Simulation summary

single Si atom on suspended single-layer h-BN containing a double vacancy by RPBE-D3(0) on r2SCAN+rVV10 geometries (remark: barely checked against measurements; bonds of the sheet break open) → energy of the deepest site relative to adsorption on the pristine sheet -7.64 eV